Task: estimate the BEEF-vdW result for SrMgC$_{4}$ in C2/m (remark: doubtful: it includes the strain energy of another functional's geometry).
Answer: energy of mixing ΔE$_{mix}$ (reference states: MgC$_{2}$ and SrC$_{2}$, both in space group C2/m) 0.272 meV atom⁻¹